Simulation summary

gaseous GeH2(NH3), name: amminedihydridogermanium by binary-encounter-Bethe (BEB) theory on G0W0 levels//ωB97X-D3(BJ) (remark: not checked against measurements) -> total ionization cross section at an incident electron energy of 50 eV 8.81 Å², total ionization cross section at an incident electron energy of 70 eV 8.71 Å², total ionization cross section at an incident electron energy of 100 eV 8.03 Å², total ionization cross section at an incident electron energy of 200 eV 5.93 Å², total ionization cross section at an incident electron energy of 500 eV 3.30 Å², total ionization cross section at an incident electron energy of 1000 eV 1.96 Å²
CoAl (Pm-3m), in biaxial tension in (100), equal strains in the plane, free along its normal by r²SCAN (remark: run without spin, though a magnetic state lies lower at the highest stress; past the first instability in r2SCAN) -> ε⊥ at biaxial strain ε∥ = 6% -3.3 %, ε⊥ at biaxial strain ε∥ = 8% -4.1 %, ε⊥ at biaxial strain ε∥ = 10% -4.9 %, ε⊥ at biaxial strain ε∥ = 12% -5.6 %, ε⊥ at biaxial strain ε∥ = 14% -6.3 %, ε⊥ at biaxial strain ε∥ = 16% -6.8 %